DFT results

- Ti2VRu in P4/mmm, No. 123: r2SCAN meta-GGA formation energy per atom -0.45 eV per atom
- C10H14ClMnN5O5 in P-1, No. 2: r2SCAN+rVV10 formation energy per atom -0.34 eV per atom
- La2Y2O in P4/mmm: r2SCAN+rVV10 formation energy per atom -1.26 eV per atom
- Na2CuInF7 in Pnma: r2SCAN+U formation energy per atom -2.66 eV per atom
- Zr3TaCr8 in R3m, No. 160: r2SCAN meta-GGA formation energy per atom 0.15 eV per atom
- Sr4Rh7P6 in Im-3m: r2SCAN meta-GGA formation energy per atom -0.85 eV per atom
- Rb4NbO4 in I-4, No. 82: r2SCAN+rVV10 formation energy per atom -2.04 eV per atom
- Sc2Hf2Al in Cmcm: r2SCAN meta-GGA formation energy per atom -0.15 eV per atom
- Sc3Mg2Cu in P4/mmm: r2SCAN meta-GGA formation energy per atom -0.11 eV per atom
- CsZnSbSe3 in P2_1/m, No. 11: r2SCAN+rVV10 formation energy per atom -0.81 eV per atom
- Bi2ZnPtO6 in P21/c: r2SCAN meta-GGA formation energy per atom -1.15 eV per atom
- TiVCrFe in P4mm, No. 99: r2SCAN meta-GGA formation energy per atom -0.06 eV per atom
- LaVGe3 in P6_3/mmc, No. 194: r2SCAN meta-GGA formation energy per atom -0.64 eV per atom
- ZrTaRu2 in Fm-3m, No. 225: r2SCAN meta-GGA formation energy per atom -0.52 eV per atom
- K3Sm2AcSe6 in C2/m, No. 12: r2SCAN+rVV10 formation energy per atom -2.06 eV per atom
- MgIrZn2 in Fm-3m, No. 225: r2SCAN meta-GGA formation energy per atom -0.30 eV per atom